Calculated properties

crystal	symmetry	functional	elastic constant C11 [GPa]	elastic constant C12 [GPa]	elastic constant C13 [GPa]	elastic constant C33 [GPa]	elastic constant C44 [GPa]	elastic constant C66 [GPa]
Y3Ga2	#127	r2SCAN	109	35.0	51.1	93.6	53.3	47.6